According to r2SCAN, Ba2PoO5 (C2/c) has a ΔH_f of -2.02 eV atom⁻¹.